With r2SCAN, we obtain for AuAgBeSiS4 (space group No. 82) a cell volume per atom of 19 Å^3/atom.